HfTiN (P4/nmm, No. 129), at the lattice parameters of HfCrN | r2SCAN+rVV10 | average DOS within approximately ±0.2 eV of the Fermi level 0.685 states/eV per atom
aluminum arsenate (P1, No. 1) | WC (remark: doubtful) | hole effective mass (harmonic mean over directions) 8.059 m_e
HfTiSnS6 (R-3, No. 148) | HSE06 | computed direct band gap 1.584 eV
MnNi3S4 (P-43m, No. 215) | PET-OMat-S (machine-learned potential) (remark: without LO-TO splitting) | ω_max(Γ) 427 cm⁻¹